Task: estimate the HSE06 result for the (100) facet of O1 S2 Sb2 [Cmc2_1] (7.7 Å thick film) (remark: doubtful: the cells may differ in a second way, such as a distortion that only some of them made, so their differences needn't come from the stated change).
Answer: calculated band-gap energy 2.1 eV